First-principles data

- ordered CaS₀.₈Se₀.₂ (C2/m, monoclinic): MACE-MPA-0+D3(BJ) (machine-learned potential) K_0 59 GPa
- Sc6Se5S (C2/m), (010) surface, 17.1 Å film: DFT-PBEsol vacuum work function 3.16 eV